Calculated properties

[LAK] ordered Sn₀.₂₅Ge₀.₇₅ (space group R3̄m), aluminum dopant on a tin site (Al_Sn), 1 in 8: density of states within about 0.4 eV of the Fermi energy = 0.128 states/eV per atom
[r2SCAN+SOC] MoWSiGe₃ (space group Amm2), arsenic dopant on a germanium site (As_Ge) (next to 2 Ge, 3 Mo, 3 Si and 2 W), 1 in 18: density of states within about 0.4 eV of the Fermi energy = 0.194 states/eV per atom
[DFT (LDA)] V3TeSe5 (space group Cm): density of states within about 0.4 eV of the Fermi energy = 0.618 states/eV per atom
[r2SCAN+SOC] Y6PtIn2 (space group P-62m), Ta substituting for Y (14-fold site), 1 in 18: density of states within about 0.4 eV of the Fermi energy = 1.123 states/eV per atom
[OFR2] SnNbZr (space group I4/mmm), silicon dopant on a tin site (Si_Sn), 1 in 10: density of states within about 0.4 eV of the Fermi energy = 0.605 states/eV per atom
[SOGGA11] AlPt₅Si (space group P4/mmm), cadmium dopant on an aluminum site (Cd_Al), 1 in 4: density of states within about 0.4 eV of the Fermi energy = 0.489 states/eV per atom
[rSCAN] Pb₂CrHf₆ (space group P6̄2m): density of states within about 0.4 eV of the Fermi energy = 0.767 states/eV per atom
[DFT-r2SCAN] Cd₂Au₄Ca (space group I4/mmm): density of states within about 0.4 eV of the Fermi energy = 0.293 states/eV per atom
[GFN1-xTB (tight binding)] NbW₂TiSe₈ (space group P6̄m2) (remark: doubtful: it relaxed to a cell whose proportions differ from the given one's by over 8%): density of states within about 0.4 eV of the Fermi energy = 0.560 states/eV per atom
[DFT (LDA)] Ti5MoC4Si2 (space group P3m1): density of states within about 0.4 eV of the Fermi energy = 0.324 states/eV per atom
[DFT-HSE06] Ti3ZnN (space group R-3m): density of states within about 0.4 eV of the Fermi energy = 0.477 states/eV per atom
[DFT-HSE06] Nb₂TaGe₆ (space group C222), bismuth dopant on a germanium site (Bi_Ge) (next to 5 Ge, 2 Nb and 3 Ta), 16.7% Bi: density of states within about 0.4 eV of the Fermi energy = 0.284 states/eV per atom
[mBEEF] Pd₄YMg₃ (space group P4/mmm), neutral yttrium monovacancy (V_Y), 32-atom cell: density of states within about 0.4 eV of the Fermi energy = 0.366 states/eV per atom
[DFT (LDA)] CoIr₂Pt₃ (space group Cmmm): density of states within about 0.4 eV of the Fermi energy = 1.463 states/eV per atom, spin polarization near the Fermi level = -8.40 %, maximum site-projected spin moment = 1.734 Bohr magnetons
[DFT-PBEsol] L21 AlRu₂Nb: density of states within about 0.4 eV of the Fermi energy = 0.126 states/eV per atom
[HSE12s] Mo₂YSi₂C (space group P4/mmm), neutral yttrium monovacancy (V_Y), 48-atom cell: density of states within about 0.4 eV of the Fermi energy = 0.337 states/eV per atom
[DFT-HSE06] AlCoFe (space group P3m1): density of states within about 0.4 eV of the Fermi energy = 0.398 states/eV per atom, spin polarization near the Fermi level = -36.37 %, maximum site-projected spin moment = 3.108 Bohr magnetons
[DFT-HSE06] Zn₂PdPt₅ (space group Pbam), cadmium dopant on a zinc site (Cd_Zn), 1 in 8: density of states within about 0.4 eV of the Fermi energy = 0.649 states/eV per atom
[MGGAC] Fe₄ZrP₂ (space group P4₂/mnm), arsenic dopant on a phosphorus site (As_P), 1 in 8: density of states within about 0.4 eV of the Fermi energy = 0.611 states/eV per atom, spin polarization near the Fermi level = -32.06 %, total magnetization of the cell = 35.57 Bohr magnetons, maximum site-projected spin moment = 2.353 Bohr magnetons
[MS-PBEl] PtFe₂ (space group Fd3̄m), neutral antisite iron on the platinum sublattice (Fe_Pt), 24-atom cell: density of states within about 0.4 eV of the Fermi energy = 0.680 states/eV per atom, spin polarization near the Fermi level = -32.19 %, total magnetization of the cell = 49.1 Bohr magnetons, maximum site-projected spin moment = 3.121 Bohr magnetons
[DFT-HSE06] PdRhRu12 (space group P2/m): density of states within about 0.4 eV of the Fermi energy = 0.847 states/eV per atom, energy of mixing ΔE_mix (reference states: PdRu₆ and RhRu₆, both in space group R3̄m) = 8.469 meV per atom
[r2SCAN+SOC] GaIr₂Sr₂Si (space group P4mm), neutral iridium monovacancy (V_Ir), 24-atom cell: density of states within about 0.4 eV of the Fermi energy = 0.493 states/eV per atom
[DFT-PBEsol] L12 Pt₃Cr (space group Pm3̄m), magnesium dopant on a chromium site (Mg_Cr), 1 in 8: density of states within about 0.4 eV of the Fermi energy = 1.063 states/eV per atom, spin polarization near the Fermi level = 57.03 %, total magnetization of the cell = 17.64 Bohr magnetons, maximum site-projected spin moment = 2.680 Bohr magnetons
[HISS] Al₃Zn₃Ta₂ (space group Pmmm), neutral antisite zinc on the aluminum sublattice (Zn_Al) (site 2 of 3), 32-atom cell: density of states within about 0.4 eV of the Fermi energy = 0.205 states/eV per atom